Calculations on the (001) facet of NaCl-type indium monotelluride (6.3-Å-thick slab) with PET-OMAD-S (machine-learned potential) yield a surface energy of 0.15 J/m².
With PBE, we obtain for the (100) facet of KAlF4 (potassium tetrafluoroaluminate) in I-4m2 (11.0-Å-thick slab) a surface energy of 0.16 J/m².
Calculations on the (11-20) facet of Cs2O (cesium oxide) in R-3m (10.6-Å-thick slab) with MACE-MPA-0 (machine-learned potential) yield a surface energy of 0.18 J/m².
Calculations on the (110) facet of chalcopyrite cadmium tin arsenide (6.5-Å-thick slab) with PET-OMAD-S (machine-learned potential) yield a surface energy of 0.53 J/m².
Calculations on the (10-10) surface of Al2S3 in R-3c (5.2 Å film) with PET-OMat-S (machine-learned potential) yield a surface energy of 0.15 J/m².
With PBE, we obtain for the (110) facet of L10 CoPt (11.3-Å-thick slab) (remark: doubtful: it includes the strain energy of another functional's geometry) a surface energy of 2.32 J/m².
With LDA, we obtain for the (11-20) facet of breithauptite (nickel antimonide) (7.8-Å-thick slab) (remark: doubtful: it includes the strain energy of another functional's geometry) a surface energy of 1.24 J/m².
With PET-OMat-S (machine-learned potential), we obtain for the (001) surface of MnFe2Co2 in Immm (18.4 Å film) a surface energy of 2.64 J/m².
Calculations on the (10-10) surface of MgAl in R-3m (5.3 Å film) with LDA (remark: doubtful: it includes the strain energy of another functional's geometry) yield a surface energy of 0.91 J/m².
Calculations on the (010) facet of ZrRuP (zirconium ruthenium phosphide) in Pnma (3.9-Å-thick slab) with PBEsol yield a surface energy of 2.46 J/m².
With PBE, we obtain for the (001) facet of simple cubic germanium (10.8-Å-thick slab) a surface energy of 0.36 J/m². In experiments on Ge (Fd-3m), the surface energy is 1.06 J/m² ({111} implied).
Calculations on the (100) facet of I1 Mg1 Sc1 Se2 in I-4m2 (8.5-Å-thick slab) with MACE-MPA-0 (machine-learned potential) yield a surface energy of 0.29 J/m².
Calculations on the (100) facet of Ga3 P1 Sb2 in Imm2 (6.2-Å-thick slab) with PBEsol yield a surface energy of 0.63 J/m².
With RPBE, we obtain for the (110) facet of cubic boron antimonide (9.2-Å-thick slab) a surface energy of 1.07 J/m².
With CHGNet 0.3.0 (machine-learned potential), we obtain for the (100) facet of orthorhombic MnCoSi (5.7-Å-thick slab) a surface energy of 1.30 J/m².
With PET-MAD-S 1.6 (machine-learned potential), we obtain for the (010) facet of Mo1 Si8 W3 in Immm (11.7-Å-thick slab) a surface energy of 2.15 J/m².